DFT results

Calculations on one Ar atom in organosilicate glass (SiCOH) with one methyl group to each Si (modelled as Si22C22O33H66) with r2SCAN on r2SCAN+rVV10 geometries (remark: not checked against measurements; the glass is a bond-switching model) yield an incorporation energy at the lowest-energy site (relative to the isolated gas species, negative if bound, median of 5 supercells) of -0.03 eV.